the gas-phase conversion of SiH2I2 to PH2SiH2I via protonolysis by PH3 with release of HI was studied in transition-state theory with Eckart tunneling on ωB97M-V//ωB97X-D3(BJ) (remark: this method missed its lab check on rates), where its log10(k_∞/cm³ molecule⁻¹ s⁻¹) at 100 °C equals -29.8, its log10(k_∞/cm³ molecule⁻¹ s⁻¹) at 200 °C equals -26.3, its log10(k_∞/cm³ molecule⁻¹ s⁻¹) at 300 °C equals -24.0 and its log10(k_∞/cm³ molecule⁻¹ s⁻¹) at 400 °C equals -22.3.
Within r2SCAN ΔSCF on r2SCAN+rVV10 geometries, an S atom (bonded to H and C, and to Hf of the surface; donating an H bond to O) of intact adsorbed EtSH on HfO2(001) (monoclinic, fluorinated, bridging F: 7.6 nm⁻²) (at a coverage of 0.95/nm²) (remark: not checked against measurements; one of several forms of this termination; the surface is metastable, as it has a lower form) is found to have a S 2p3/2 core-level shift relative to S bonded to H and C in gas-phase ethanethiol of -0.03 eV, an initial-state part of the S 2p3/2 shift (relative to S bonded to H and C in gaseous EtSH) of 1.52 eV and a final-state (screening) part of the S 2p3/2 shift (relative to S bonded to H and C in gaseous EtSH) of -1.55 eV.
A Si atom (bonded to 1 B at 2.07 Å and 3 Si at 2.36 to 2.40 Å; bonded to the added B; 0.8 Å into the Si from the interface) at a Si dangling bond (backed by two O and one Si) with B in place of the Si (charge 0; 1.0 Å into the amorphous SiO2 from the interface) in a stack of (110)Si/SiO2 structure was studied in HSE06 hybrid DFT (remark: one small model of the interface), where its net charge on Si from ground-state IAO population analysis equals -0.05 e.
The reaction Hf(py)* + pyridine(g) → Hf(py)2* (py = pyridine) at a top Hf atom (originally bonded to 6 F; already out on the surface, 6.3 Å from its lattice site) on surface-fluorinated monoclinic HfO2(-111) (F coverage: 18.3 atoms/nm²) (after surface restructuring, in a cell of 1.31 nm²) was studied in HSE06-D3(BJ)//r2SCAN+rVV10 (remark: not checked against measurements; crowded by its periodic images; the surface has many rebuilt forms, and lower ones may exist; the surface is metastable, as it has a lower form), where its ΔE of ligand uptake equals -1.85 eV.
Within a collision-limit estimate on PBE0-D3(BJ), the gas-phase reaction [Zr(SiH3)4]2 → 2 Zr(SiH3)4 (remark: not checked against measurements; a species has a lower, rearranged form) is found to have an upper limit of log10 k∞ (k∞ in s⁻¹) at 200 °C of -27.0, an upper limit of log10 k∞ (k∞ in s⁻¹) at 300 °C of -18.1 and an upper limit of log10 k∞ (k∞ in s⁻¹) at 400 °C of -11.9.
Within HSE06-D3(BJ)//r2SCAN+rVV10, the etch step (*N)SiF3 + HF(g) → *NH + SiF4(g) (HF breaking the last Si-N back bond, with a neighbouring group of the surface as the proton's relay; once the site has reacted with 2 HF) on β-Si3N4(0001) with 6.0 OH and 6.0 NH per nm² (1.50 nm² cell) (remark: not checked against measurements; a better way to the gas may need less; the surface is metastable, as it has a lower form) is found to have an E_des of the gaseous product of 0.39 eV.
Within r2SCAN molecular dynamics, the recoil ejection of SiI from the surface of Si(100)-(2×1), with one H on each dimer atom, then modified (H replaced by I: 3.4 per nm²) (kick along the outward normal to the group SiI as a whole, which has 3 Si-Si bonds to the surface and whose Si lies 2.27 Å below the highest atom, 1.18 nm² cell at 0 K, one trajectory after a recoil of 31.27 eV, the departing fragment being the kicked atoms with any ligands that hung on them, less any that have broken away) is found to have an upward displacement of the departing fragment at t = 8.52 fs of 0.53 Å, an upward displacement of the departing fragment at t = 17.23 fs of 1.05 Å, an upward displacement of the departing fragment at t = 26.04 fs of 1.57 Å, an upward displacement of the departing fragment at t = 34.98 fs of 2.07 Å, an upward displacement of the departing fragment at t = 44.04 fs of 2.56 Å and an upward displacement of the departing fragment at t = 53.25 fs of 3.06 Å.
Within r2SCAN with semicore states, an O atom (bonded to 2 Ga at 1.78 to 1.83 Å) in amorphous Ga2O3 (defect-free, quenched sample 7) (remark: such values missed their lab check; a learned potential made the glass) is found to have a C_Q (e²qQ/h) of ¹⁷O of 5.00 MHz.
The reaction Hf* + 4 F* + 2 C2H6(g) → Hf vacancy + HfF2(C2H5)2(g) + 2 HF(g) at a top Hf atom (originally bonded to 6 F) on a-HfOF2 (cell area 1.39 nm²) was studied in ωB97M-V//r2SCAN+rVV10 (remark: r2SCAN+rVV10 missed its lab check on which materials etch; one site of one small amorphous model), where its overall reaction energy per removed atom equals 7.80 eV.
Within rev-vdW-DF2, C(ads) on Ir(111) predosed with O to 9.7 atoms per nm² (A = 1.03 nm²) (remark: the layer rearranges into a higher form than its reference, and a lower one may exist; the search may have missed a lower arrangement of the layer) is found to have a Bader charge on the adsorbate (net) of -0.38 e, a ΔΦ (after minus before adsorption) of 0.06 eV and a highest harmonic vibrational frequency of the adsorbate of 618 cm-1.
the GaSe(1L)/Al2Se3(1L) stack (polar Al2Se3, α-In2Se3 prototype) (cells: 1×1 on 1×1, polar layer: strained to match, dipole toward GaSe, fourfold side at the interface) was studied in rev-vdW-DF2 (remark: not checked against measurements; sensitive to the choice of valence shells), where its E_b equals 15.98 meV/Å^2 and its vertical distance between the nearest atomic planes of adjacent layers equals 3.220 Å.
H(i)-Si(Hf) in tetragonal hafnium silicate (I4_1/amd, tetragonal) (charge-state-specific ground-state geometry) was studied in HSE06 hybrid DFT (remark: the supercell may bias an open shell's anisotropy; not checked against measurements), where its change in defect formation energy at -1.5% volumetric strain under hydrostatic deformation, charge state +2, Fermi level at the VBM equals -88 meV, its change in defect formation energy at +1.5% volumetric strain under hydrostatic deformation, charge state +2, Fermi level at the VBM equals 62 meV, its strain-induced shift in formation energy under -2% in-plane biaxial strain on (001), q = +2, E_F = E_VBM equals -571 meV, its strain-induced shift in formation energy under +2% in-plane biaxial strain on (001), q = +2, E_F = E_VBM equals 399 meV, its ΔE_form (-1% strain, uniaxial stress ∥ [100], q = +2, E_F at VBM, most stable orientation) equals -205 meV and its ΔE_form (+1% strain, uniaxial stress ∥ [100], q = +2, E_F at VBM, most stable orientation) equals 21 meV.